First-principles data

1. NiTa3S6 [P63/mcm, hexagonal]: r2SCANh volume 17.4 Å³/atom